Simulation summary

DFT (r2SCAN) run on In6TeO12 [R-3], sulfur substitutional on oxygen (S(O)) (2-fold site), 8.33% S finished: optical transition energy (median) = 7.983 eV
DFT (PBEsol) run on L12 NbRh3, tantalum substitutional on rhodium (Ta(Rh)), 8.33% Ta finished: lattice constant a = 3.875 Å, ⟨d_NN⟩ (dopant site, 12-fold coordination) = 2.767 Å, change in average atomic volume = 2.344 %
DFT (PBEsol) run on Sr3TiAl2O9 [P-3m1] finished: heat of formation = -2.94 eV per atom
DFT (r2SCAN) run on Ni2TeSe3, neutral tellurium vacancy (V(Te)) in a sheet, 36-atom cell finished: mean density of states in a window of roughly ±0.4 eV centred on E_F = 0.380 states/eV per atom